Computed values

| Formula | Functional | Remark | log10 k∞ (s⁻¹) at 200 °C | log10 k∞ (s⁻¹) at 300 °C | log10 k∞ (s⁻¹) at 400 °C |
|---|---|---|---|---|---|
| gas-phase reaction Ti(iPr)(NMe2)3 → TiH(NMe2)3 + propene | transition-state theory on CCSD(T)//PBE0-D3(BJ) | not checked against measurements | -3.7 | -0.8 | 1.2 |
| gas-phase reaction Lu(OEt)3 → Lu(OH)(OEt)2 + C2H4 | transition-state theory on CCSD(T)//PBE0-D3(BJ) | not checked against measurements | -17.7 | -12.3 | -8.4 |